HSEsol+SOC predicts that Ti2PdNi3Al2 [P-4m2] (under +4.5% shear between [001] and [100]) has a calculated energy gap of 0.0 eV.